H4Mg2Os [Cmcm] by r²SCANh => computed minimum vertical gap between the valence and conduction bands 2.92 eV, computed band gap with SOC 2.26 eV, volumetric mass density 5.72 g/cm^3, energy relative to the most stable decomposition products -12 meV atom⁻¹